{"compound": "rhombohedral Co2S3", "space_group": "R-3c, #167", "method": "DFT-r2SCAN", "B/G": 1.49, "speed of longitudinal sound waves [km/s]": 7.33, "shear sound velocity [km/s]": 4.36, "average acoustic velocity [km/s]": 4.82, "θD [K]": 596, "κL,min [W/mK]": 1.5}
{"compound": "SrRhAg", "space_group": "Imma", "method": "DFT-r2SCAN", "remark": "metallic, and in good metals electrons carry most of the heat", "B/G": 2.67, "speed of longitudinal sound waves [km/s]": 3.99, "shear sound velocity [km/s]": 2.00, "average acoustic velocity [km/s]": 2.24, "θD [K]": 242, "κL,min [W/mK]": 0.59}
{"compound": "orthorhombic Ti2NbN3", "space_group": "Immm, #71", "method": "DFT-r2SCAN", "remark": "metallic, and in good metals electrons carry most of the heat", "B/G": 1.66, "speed of longitudinal sound waves [km/s]": 9.25, "shear sound velocity [km/s]": 5.35, "average acoustic velocity [km/s]": 5.94, "θD [K]": 823, "κL,min [W/mK]": 2.4}
{"compound": "hexagonal TiCoB", "space_group": "P-62m, #189", "method": "DFT-r2SCAN", "remark": "metallic, and in good metals electrons carry most of the heat", "B/G": 1.40, "speed of longitudinal sound waves [km/s]": 8.73, "shear sound velocity [km/s]": 5.28, "average acoustic velocity [km/s]": 5.84, "θD [K]": 804, "κL,min [W/mK]": 2.3}